Computed values

crystal; space group; system; functional; remark; result
InMn2AgTe4; I-42m, no. 121; under biaxial strain of +1.5% in the (001) plane; mBJ; -; total magnetic moment per atom 0.0 μB per atom
InGa5P5Sb; P3m1; -; HSE06; -; average electron effective mass 0.19 mₑ
AlNb; Cmmm, no. 65; -; PBEsol; without LO-TO splitting; highest-frequency Γ mode without LO–TO splitting 320 cm-1
B2Ga2Al3Sb7; R3m, no. 160; -; PBEsol; without LO-TO splitting; highest-frequency Γ mode without LO–TO splitting 536 cm-1
CuHf; P4/nmm, no. 129; -; SOGGA; -; E_form -0.2 eV atom⁻¹
CuWHf2; P4/mmm, no. 123; -; LDA; without LO-TO splitting; highest-frequency Γ mode without LO–TO splitting 169 cm-1
Sr2Lu2Cu2Se3S3; Cm; -1.5% uniaxial strain along [010]; PBEsol; doubtful; static dielectric constant κ 16
Co3Ru3MoTi; P-4m2, no. 115; -; PBEsol; without LO-TO splitting; highest-frequency Γ mode without LO–TO splitting 266 cm-1
In2RhAu; P4/mmm, no. 123; -; HSE06; -; "density of electronic states g(E) within roughly 0.2 eV on either side of the Fermi level 0.330 states/eV per atom; Fermi velocity averaged over the Fermi surface 9.399 10⁵ m/s"
Pd2LaMgLi; I-4m2, no. 119; uniaxial [100] strain of +1.6%; r2SCAN+SOC; -; "density of electronic states g(E) within roughly 0.2 eV on either side of the Fermi level 0.460 states/eV per atom; energy relative to the unstrained structure 1.017 meV per atom; axial stress under uniaxial loading (tensile positive) 1.010 GPa"
In3CoBa; Pm-3m, no. 221; -; PBEsol; doubtful; density of electronic states g(E) within roughly 0.2 eV on either side of the Fermi level 0.551 states/eV per atom
B2 MnNi; Pm-3m, no. 221; uniaxial [001] strain of +1.5%; BLYP; -; "density of electronic states g(E) within roughly 0.2 eV on either side of the Fermi level 0.772 states/eV per atom; Fermi velocity averaged over the Fermi surface 3.305 10⁵ m/s; spin polarization P close to the Fermi level -63.71 %; maximum atom-resolved spin moment 3.534 μ_B; energy relative to the unstrained structure -0.185 meV per atom; axial stress under uniaxial loading (tensile positive) -0.039 GPa"